r2SCAN gives HgCdSeS in R3m a theoretical minimum direct band gap of 0.19 eV.
Boltzmann equation in the hybrid HSE06 gives MgCoGe₂O₆ in C2/c an off-diagonal fraction κ_OD/κ_L at 300 K from phonon Boltzmann transport at the HSE06 level of 4.61 % and a mean frequency-normalised phonon linewidth at 300 K from HSE06 Boltzmann transport of 1.43 %.
r2SCAN predicts that alumotantite (aluminum orthotantalate) has a r2SCAN-calculated ε_inf of 4.49.
r2SCAN predicts that a (210) slab of calcium metagermanate perovskite in Pnma has a specific surface energy of 1.28 J m-2.
Boltzmann equation in r2SCAN, with Th's mass set to 47.9 predicts that thorium titanate in C2/c (temperature: 300, mass of: Th, mass: 47.9) has an average lattice thermal conductivity at 300 K (BTE, r2SCAN) with the atomic mass of one element changed of 4.70 W/mK, a lattice thermal conductivity along the most conductive direction at 300 K (BTE, r2SCAN, atomic mass of one element changed) of 6.16 W/mK, a κ_lat along the lowest-conductivity axis (T = 300 K, BTE, r²SCAN, mass of one atomic species changed) of 3.65 W/mK, a r2SCAN-BTE phonon thermal conductivity anisotropy factor (highest/lowest direction) at 300 K after changing the atomic mass of one element of 1.69, an isotopically pure average lattice thermal conductivity at 300 K (r2SCAN, BTE, one element's mass changed) of 4.71 W/mK and an average phonon linewidth-to-frequency ratio at 300 K from the r2SCAN Boltzmann transport equation with the mass of one element modified of 2.97 %.
r2SCAN predicts that ZnInPS in R3m has a phononic thermal conductivity κ_ph parallel to the crystallographic a axis at 300 K from the BTE at the r2SCAN level of 12.29 W/mK, a phonon thermal conductivity along b at 300 K from r²SCAN Boltzmann transport calculations of 12.29 W/mK, a r2SCAN BTE lattice thermal conductivity along c at 300 K of 15.05 W/mK, a Λ at κ_cum/κ_L = 0.5 (r2SCAN phonon BTE, 300 K) of 163.4 nm, an isotope-pure κ_ph at T = 300 K, averaged over directions (BTE, r2SCAN) of 13.41 W/mK and a proportion of heat-carrying phonon scattering due to four-phonon interactions in an r2SCAN BTE calculation at 300 K of 15.0 %.
Boltzmann equation in r2SCAN predicts that Tb₂CTe in P6₃/mmc (remark: without scattering by electrons; metallic, and in good metals electrons carry most of the heat; the lattice part leaves out scattering by electrons, so may be too high) has a max/min LTC anisotropy at 300 K (DFT-r2SCAN + BTE) of 1.05, a smallest principal value of the lattice thermal conductivity tensor at 300 K calculated with the r²SCAN functional of 5.40 W/mK and an average lattice thermal conductivity at 300 K from the Boltzmann transport equation with r2SCAN of 5.60 W/mK.
Boltzmann equation in r2SCAN gives AgMg₂InS₄ in Cm an off-diagonal fraction κ_OD/κ_L at 300 K (BTE, r2SCAN) of 7.69 %, a maximum-to-minimum directional phonon thermal conductivity ratio at 300 K from the r²SCAN functional of 2.23, a smallest principal value of the lattice thermal conductivity tensor at 300 K calculated with the r²SCAN functional of 1.15 W/mK, a mean relative phonon linewidth at 300 K (r2SCAN) of 3.1 % and an average lattice thermal conductivity at 300 K from the Boltzmann transport equation with r2SCAN of 1.80 W/mK.
Boltzmann equation in the hybrid HSE06, with Si's mass set to 72.6 gives Cu₂SiSe₃ in Cc (temperature: 300, mass of: Si, mass: 72.6) a direction-averaged lattice thermal conductivity κ_lat at 300 K from the HSE06 phonon BTE with one element's atomic mass altered of 1.99 W/mK, a lattice thermal conductivity along the most conductive direction at 300 K from the Boltzmann transport equation (HSE06, atomic mass of one element changed) of 2.33 W/mK, a phonon thermal conductivity κ_ph in the lowest-κ direction at 300 K, from the Boltzmann equation with the HSE06 hybrid functional and a modified mass for one element of 1.68 W/mK, a ratio of maximum to minimum directional lattice thermal conductivity at 300 K from the Boltzmann transport equation with HSE06 and a modified atomic mass for one element of 1.39, a HSE06-BTE mean phonon thermal conductivity κ_ph at 300 K with no isotope disorder and the mass of one element substituted of 2.00 W/mK and a mean relative phonon linewidth at 300 K (BTE, HSE06, one element's mass changed) of 5.43 %.
r2SCAN+rVV10 gives Cu₃VTe₂S₂ in Cmm2 an atomic volume of 21.9 A^3/atom.
Boltzmann equation in r2SCAN gives MgZn₄O₅ in P3m1 a max/min LTC anisotropy at 300 K (DFT-r2SCAN + BTE) of 1.88, a minimum principal component of κ_ph(300 K) from the BTE at the r²SCAN level of 19.00 W/mK, a r2SCAN BTE mode-averaged phonon linewidth normalized by frequency at 300 K of 0.82 % and a r²SCAN-calculated mean κ_ph at 300 K of 30.19 W/mK.
PBEsol gives Ta₂Ru₃Pd₃ in Pmmm a theoretical VBM–CBM gap of 0.00 eV.
r2SCAN gives ullmannite-type PdSbTe a r2SCAN resistivity of a square wire of width 8 nm at 300 K of 62.3 uOhm cm.
r2SCAN predicts that LiTiSi2O6 in C2/c has a compression modulus of 120 GPa.
optB86b-vdW gives TaMoSe4 in P-6m2 a total magnetic moment per atom of 0.00 μ_B/atom.
r2SCAN predicts that sodium hexahydroxogermanate(IV) in P3̄ has a compression modulus of 32 GPa.